KNaTiO3 (C2/c); HSE06 hybrid DFT; magnetic moment 0.00 μB per atom
V3S (I-42m); phonons alone in r2SCAN, at 300 K; mean free path of electrons at 300 K in r2SCAN, with any correction for spin-orbit coupling 1.3 nm; phonon-limited resistivity at 300 K 185.84 μΩ cm
SrBi2Nb2O9 (I4/mmm); Meep, on r2SCAN with the gap of HSE06; efficiency of a flat lens's zone at 532 nm 52 %
Cr5Si (100) (Cmmm); r2SCAN meta-GGA; surface energy 2.20 J/m²
α-silver gallium oxide; HSE06, on the structure from r2SCANh, of the electrons alone, at long wavelengths; refractive index in HSE06 2.252; birefringence in HSE06 0.094
NiCuSb2 (P-3m1); r2SCAN meta-GGA; shear modulus 43 GPa; Young's modulus 114 GPa
LuY3N4 (Cmmm); r2SCAN meta-GGA; magnetic moment 0.00 μB per atom
ordered MgTe0.5Se0.5 (R3m), temperature: 300, mass of: Mg, mass: 112.4; Boltzmann equation in r2SCAN+rVV10, with Mg's mass set to 112.4; share of the lattice thermal conductivity that is tunnelling between modes at 300 K by the Boltzmann equation in r2SCAN, with one element's mass changed 0.79 %; share of the heat-carrying phonons' scattering that is by four-phonon collisions at 300 K by the Boltzmann equation in r2SCAN, with one element's mass changed 14.4 %; free path beyond which half of the heat is carried at 300 K by the Boltzmann equation in r2SCAN, with one element's mass changed 78.2 nm; lattice thermal conductivity along a at 300 K by the Boltzmann equation in r2SCAN, with one element's mass changed 7.49 W/(m K); lattice thermal conductivity along b at 300 K by the Boltzmann equation in r2SCAN, with one element's mass changed 7.49 W/(m K); lattice thermal conductivity along c at 300 K by the Boltzmann equation in r2SCAN, with one element's mass changed 6.67 W/(m K)
ZnSnSb2 (zinc tin antimonide) (I-42d); HSE06 hybrid DFT; theoretical least direct gap 0.58 eV; vs expt.: band gap = 0.4 eV (chalcopyrite)
Li2SiS3 (110) (Cc), alternative termination; r2SCAN+rVV10; surface energy 0.56 J/m²
La2Pd2O7 (Fd-3m), temperature: 300, mass of: La, mass: 45.0; Boltzmann equation in r2SCAN, with La's mass set to 45; share of the lattice thermal conductivity that is tunnelling between modes at 300 K by the Boltzmann equation in r2SCAN, with one element's mass changed 5.61 %; share of the heat-carrying phonons' scattering that is by four-phonon collisions at 300 K by the Boltzmann equation in r2SCAN, with one element's mass changed 4.5 %; free path beyond which half of the heat is carried at 300 K by the Boltzmann equation in r2SCAN, with one element's mass changed 80.6 nm; lattice thermal conductivity along a at 300 K by the Boltzmann equation in r2SCAN, with one element's mass changed 10.61 W/(m K); lattice thermal conductivity along b at 300 K by the Boltzmann equation in r2SCAN, with one element's mass changed 10.61 W/(m K); lattice thermal conductivity along c at 300 K by the Boltzmann equation in r2SCAN, with one element's mass changed 10.61 W/(m K)
Ag2HgGeO4 (Fmm2); r2SCAN meta-GGA; volume 15.3 Å³ per atom
Cu2AlBS4 (I-4); Boltzmann equation in r2SCAN; share of the lattice thermal conductivity that is tunnelling between modes at 300 K by the Boltzmann equation in r2SCAN 2.00 %; ratio of the best direction's lattice thermal conductivity to the worst's at 300 K by the Boltzmann equation in r2SCAN 1.19; lattice thermal conductivity in its worst direction at 300 K by the Boltzmann equation in r2SCAN 6.73 W/(m K); mean width of the phonons, as a share of their frequency, at 300 K by the Boltzmann equation in r2SCAN 2.00 %; mean lattice thermal conductivity in r2SCAN at 300 K 7.17 W/(m K)
Rb3TbI6 (C2); r2SCAN+rVV10; formation energy -1.65 eV per atom
KTmO2 (R-3m); r2SCAN meta-GGA (remark: 4f moments left out); magnetic moment 0.00 μB per atom
LiHfGe2 (P4/nmm); r2SCAN meta-GGA; formation energy -0.43 eV per atom